compound & space group & theory & magnetic anisotropy energy density [MJ/m³] & magnetocrystalline anisotropy (MCA) [meV per magnetic atom] \\
\hline
tetragonal SrCrIrP$_{2}$ (strontium chromium iridium phosphide) & I$\bar{4}$m2 & r²SCAN + spin-orbit coupling & -1.94 & -1.1 \\
monoclinic Co-Pd-Pt compound Co$_{2}$PdPt$_{2}$ & C2/m & r²SCAN + spin-orbit coupling & 0.31 & 0.066 \\